r²SCAN+rVV10 with HSE06 band edges gives a monoclinic Al₂O₃(100)/GaSb(110) junction an Ev(Al₂O₃) - Ev(GaSb) of -3.42 eV and an Ec(Al₂O₃) - Ec(GaSb) of 2.60 eV.
r²SCAN+rVV10 with HSE06 band edges predicts that P4/nmm WO3(001) on Fdd2 TiP2S6(100) has an Ev(WO₃) - Ev(TiP₂S₆) of -0.88 eV and an Ec(WO₃) - Ec(TiP₂S₆) of -1.54 eV.